With DFT (PBE), we obtain for TiSi2O6 in C222 (at 3 GPa) a length of lattice vector a of 5.153 Å, a b-axis lattice constant of 9.399 Å, a lattice parameter c of 5.839 Å, a crystallographic density D$_{x}$ of 2.349 g/cm³, an average distance from each atom to its closest neighbor of 1.648 Å and a shortest O–X distance (X in the first shell) of 1.624 Å.